Calculated properties

DFT (r2SCAN) predicts that a (11-20)-oriented SrMg2Zn2In2 surface in R-3m (11.5 Å slab) has a mean distance to the nearest neighbour of 2.841 Å, a distance between the film's outermost nuclei of 9.573 Å and a shortest distance between two atoms of 2.563 Å.

BEEF-vdW predicts that Y incorporated on the Ba sublattice (Y_Ba) (10-fold site) in BaBS3 in P1 (1 out of 6) has a net spin moment of the cell of 0.995 μB and a largest spin moment on one atom of 0.131 μB.

rMS-RPBEl predicts that a (001)-oriented K2Na2ThO4 surface in C2/m (14.2 Å slab) (remark: doubtful: it includes the strain energy of another functional's geometry) has a surface energy of 0.23 J/m2.

MACE-MPA-0 (machine-learned potential) gives TiNi3Si8 in R-3m a shear modulus (Hill average) of 54.96 GPa, a Young's modulus (Hill average) of 146.0 GPa, an elastic constant C11 of 212.4 GPa, an elastic constant C12 of 109.7 GPa, an elastic constant C13 of 103.1 GPa and an elastic constant C33 of 217.9 GPa.

r²SCAN+SOC predicts that BaCu2Si in C2/m has a density of states within about 0.4 eV of the Fermi level of 0.393 states/eV per atom.

hybrid DFT (HSE06) gives the (110) surface of Rb2Te5 in C2/m (20.2 Å film) an electron affinity of 2.57 eV.

vdW-DF2 predicts that Co incorporated on the Pt sublattice (Co_Pt) (4-fold site) in Sr2MnPt3Si4 in C222 (1 out of 9) (remark: doubtful: it includes the strain energy of another functional's geometry) has a substitution energy of 1.15 eV.

DFT-PBEsol predicts that Ba3In4Ge2 in C2/m has a lowest optical phonon at the zone centre (negative if imaginary) of 23.56 cm⁻¹.

DFT-PBEsol predicts that MgTl2SiSe4 in I-42m has an electron effective mass of 0.28 m_e.

hybrid DFT (HSE06) gives BaPd3Ga4 in P4/mmm a formation energy of -0.67 eV/atom.

DFT-PBEsol predicts that AuCu6Sn5 in Pm has a density of states within about 0.4 eV of the Fermi level of 0.355 states/eV per atom.

r²SCAN+rVV10 gives Si substituting for As in AsOF in Cc (1 in 12) (remark: doubtful: differences from other cells or methods may come from unequal k-meshes, smearings or other settings) a largest spin moment on one atom of 0.144 μB.